DFT (PBE) gives the (0001) facet of CsTh3As4 in R-3m (different surface termination) a specific surface energy of 0.60 J/m2.
DFT (r2SCAN) predicts that the (10-11) facet of BaCu2 in P6/mmm has a specific surface energy of 0.58 J/m2.